Simulation summary

With DFT (r2SCAN), we obtain for a neutral Zn monovacancy in tetragonal Ca2Pt7ZnP3 (#119) a change of the net moment by a vacancy of 0.00 μB.
Calculations on the (100) surface of Hf3As (C2/c) with DFT (r2SCAN) yield a surface energy of 1.8 J/m².
With DFT (r2SCAN), we obtain for tetragonal DyNi47Cu16 (#139) (remark: 4f moments left out) a largest atomic moment of 0.68 μB, a magnetisation of 0.43 T, a size of the spin polarisation at Fermi level of 56 % and a lead of parallel spins over the best other order of 15 meV per magnetic atom.
With r²SCAN+rVV10, we obtain for YMg6Zr (P4/mmm) a formation energy of 0.0 eV per atom.
With r²SCAN+rVV10, we obtain for the (11-20) surface of BiTeBr (P3m1) a surface energy of 0.5 J/m².
With DFT (r2SCAN), we obtain for DyVO4 (I41/amd) (remark: 4f moments left out) a net magnetic moment of 0.0 μB per atom.
With DFT (r2SCAN), we obtain for orthorhombic Na3La2(BO3)3(011) surface (#38) a surface energy of 0.7 J/m².
Calculations on fergusonite YTaO4 (#15) with a fit to the RPA's screening (on r²SCAN's bands) yield an inverse range of the screening of 1.46 Å⁻¹.
Calculations on rhombohedral Cd2P2Se6 (#148) with HSE06+D3 yield a formation energy of -0.4 eV per atom.
Calculations on orthorhombic DyPd2Ga (#62) with DFT (r2SCAN) (remark: 4f levels left out) yield a calculated band gap of 0.0 eV.
Calculations on orthorhombic CdAsP (#24) with r²SCAN+rVV10 yield a volume of 23 Å³ per atom.
With DFT (r2SCAN), we obtain for an isolated Ca solute atom in tetragonal CaSc8In23 (#123) (remark: with the Ca on Sc) a heat of solution of the dopant of -1.47 eV, a heat of solution of the dopant at saturation of 0.24 eV, a change of volume by one atom of the dopant of 9.9 Å³ and a binding energy of the dopant with a vacancy of -0.03 eV.